Crystal & Space group & System & Theory & Remark & Result \\
\hline
HfZrO$_4$ & Pc & Hf-site Au ($\mathrm{Au_{Hf}}$), net magnetization 0 μB (q = -3), 1 μB (q = -4) & DD-r2SCAN & it has rearranged away from the named sites; one charge is never the lowest (negative U); the host also self-traps holes; from an extrapolated curve; such barriers missed their lab check, and real ones can be far lower & Marcus barrier for valence-band hole capture by the -4 charge state 2.46 eV \\
Ta$_2$AlC & P6$_3$/mmc & Cl interstitial ($\mathrm{Cl_{i}}$), at 1 bar Cl$_2$, assuming no compound formation & PBEsol on rescaled r2SCAN geometries & not checked against measurements & common logarithm of the equilibrium Cl-to-host atom ratio in solid solution at 100 °C -31.8; common logarithm of the equilibrium Cl-to-host atom ratio in solid solution at 400 °C -20.0; common logarithm of the equilibrium Cl-to-host atom ratio in solid solution at 800 °C -14.5 \\
4H-SiC & P63mc & vacancy of C next to interstitial H, on the quasi-cubic site of C, net spin 1 μB at charge +2 and 0 μB at charge +1, in a metastable form at charge +2 & DD-r2SCAN & one charge is never the lowest (negative U) & E(2+/+) - E$_{VBM}$ 0.87 eV; E$_{CBM}$ - E(2+/+) 2.63 eV \\
cubic SrTiO$_3$ (Pm-3m) doped with Zr on 6.25% of the Ti sites (1.0×10²¹ cm⁻³) & - & periodic charge-neutral doping, pristine r2SCAN lattice constants, SOC not included & r2SCAN & not checked against measurements; forms that distort the whole host were lower & impurity scattering potential for electrons (rms matrix element times cell volume) at q = 0.80 Å⁻¹ and 0.09 eV from the conduction band edge 68 eV Å³ \\
cubic CdTe & - & Cd-site Nb ($\mathrm{Nb_{Cd}}$) & r2SCAN+rVV10 with HSE06 band edges & a further charge may be stable & lowest stable defect charge state 0.00 e \\
third transition state of the Si-O cleavage reaction in the aqueous etching of SiO$_2$ by H$_3$PO$_4$ (modeled with the SiF$_3$-OSi(OH)$_3$ cluster) & - & 1 further explicit water, etchant at 1 mol/L, associative path; at this point: H transfer & ωB97M-V/SMD//B3LYP-D4 & - & Si(central)–O(leaving) Wiberg index 0.44; IAO charge on the central Si atom 1.97 e; IAO partial charge of the leaving oxygen atom -0.91 e \\
glassy HfOF$_2$ & - & reaction Hf* + F* + Zn(C2H5)2(g) → Hf(C2H5)* + ZnF(C2H5)(g) at a top Hf atom (originally bonded to 6 F), surface area of 1.39 nm² per cell & RPBE//r2SCAN+rVV10 & not checked against measurements; a state may be metastable; one site of one small amorphous model & ligand uptake energy (negative = exothermic) 1.25 eV \\
EtSH adsorbed on GaAs(110), with one OH on each top Ga and one H on each top As & - & coverage 0.74 per nm², reacted: split into C2H5S (on Ga) and H (on O), 1 S-H bond opened & ωB97M-V//r2SCAN+rVV10 & not checked against measurements; the surface is metastable, as it has a lower form; other products may be lower & reactive adsorption energy relative to the gas-phase molecule (negative = exothermic) -0.64 eV \\
Ruddlesden-Popper Ba3Hf2O7 & - & (001) film at -2% biaxial strain, space group Ccce & PBEsol & not checked against measurements & calculated bandgap 3.67 eV \\
amorphous In-Ga mixed oxide with a molar In-to-Ga ratio of 1:1 & - & In atom (bonded to 6 O; 3.16 Å from the defect) at interstitial H (charge -1; as a hydroxyl; nearest metals Ga at 2.3 Å, Ga at 2.5 Å, In at 2.5 Å, In at 3.2 Å and In at 3.2 Å) & r2SCAN & not checked against measurements; a learned potential made the glass; metals trap two of the electrons, and in HSE06 such forms are almost never as stable as charge +1; includes a lasting rearrangement of the glass; without the cell's charged background, about 0.2 eV higher per unit of positive charge; with the core hole its sign may differ & initial-state In 1s core-level binding energy shift relative to the In average in the defect-free film -0.62 eV; initial-state In 1s core-level binding energy shift relative to the same atom in the defect-free structure -0.23 eV \\
Fe on W's site beside O on Se's site in free-standing monolayer 2H-WSe$_2$ & - & - & r2SCAN+rVV10 & not checked against measurements & pairing energy (isolated defects minus complex) for neutral pair from neutral constituents 0.16 eV \\
clean TiN(100) & - & surface Ti atom (bonded to 5 N, and to Si of the adsorbate; 0.1 Å below the adsorbate-free surface's top heavy atom) beside intact adsorbed SiI4, at a coverage of 0.86/nm² & r2SCAN ΔSCF on r2SCAN+rVV10 geometries & its lab check passed, but had no case like this; partly dissociated, with a bond stretched by over 18%; at best metastable, as a reacted form is lower & E$_B$(Ti 2p3/2) − E$_B$(substrate Ti 2p3/2) -0.07 eV; Ti 2p3/2 XPS shift due to initial-state effects, measured from the substrate's own peak -0.15 eV; final-state component of the Ti 2p3/2 CLS (referenced to the substrate line) 0.08 eV \\
amorphous In-Ga mixed oxide with a molar In-to-Ga ratio of 1:2 & - & O atom (neighbours Ga at 1.82 Å (which has 3 O), Ga at 1.88 Å (4 O), Ga at 2.19 Å (5 O); 2.92 Å from the defect) at an O vacancy (charge +1; the missing O was bonded to 3 Ga; nearest metals Ga at 1.6 Å, Ga at 1.8 Å, Ga at 2.1 Å, In at 3.1 Å and Ga at 3.6 Å) & HSE06 on r2SCAN geometries & not checked against measurements; a learned potential made the glass; it may ionize in a larger cell; this form is never the stable one in HSE06 & oxygen-17 isotropic hyperfine coupling (HFC) -51.2 MHz; smallest-magnitude principal value of the ¹⁷O hyperfine tensor -40.8 MHz; intermediate-magnitude principal value of the ¹⁷O hyperfine tensor -41.1 MHz; ¹⁷O hyperfine coupling A$_{zz}$ (largest-magnitude principal value) -71.7 MHz \\
amorphous Ga-Zn oxide (Ga:Zn = 1:1) & - & Zn atom (bonded to 5 O; to 4 O without the defect; 2.83 Å from the defect) at an O vacancy (charge +2; the missing O was bonded to 1 Ga and 2 Zn; nearest metals Zn at 1.9 Å, Ga at 2.4 Å, Zn at 2.4 Å, Ga at 2.7 Å and Zn at 2.8 Å) & r2SCAN & not checked against measurements; a learned potential made the glass; without the cell's charged background, about 0.2 eV higher per unit of positive charge; with the core hole its sign may differ & initial-state Zn 1s core-level binding energy shift relative to the Zn average in the defect-free film 0.16 eV; initial-state Zn 1s core-level binding energy shift relative to the same atom in the defect-free structure -0.09 eV \\
missing nitrogen atom with 2 added hydrogen atoms near the Si(001)/Si$_3$N$_4$ interface & - & in the amorphous Si$_3$N$_4$, 0.3 Å away from interface 1 & r2SCAN & one site in one model; one charge is only metastable; the glass itself may hold the carrier; the passivant doesn't stay bonded at the defect; the same calculation in HSE06 missed its lab check & +3/+2 trap level above the silicon valence band edge -0.37 eV; +3/+1 trap level above the silicon valence band edge -0.85 eV \\
A-La$_2$O$_3$ & - & La-site Sn ($\mathrm{Sn_{La}}$), charge 0, spin 1/2, about C3v symmetry, nucleus: O with 1 Sn at 2.09 Å and 3 La at 2.46 to 2.56 Å, 2.09 Å from the atom with the most spin, mean of 3 alike & PBEsol on HSE06 geometries & this charge is never the stable one & isotropic ¹⁷O HFCC -58.7 MHz; anisotropic ¹⁷O hyperfine coupling constant b (A∥ = a + 2b) -16.8 MHz; oxygen-17 quadrupole coupling constant (QCC) -3.80 MHz; net spin within the atom's Voronoi cell 0.119 electrons \\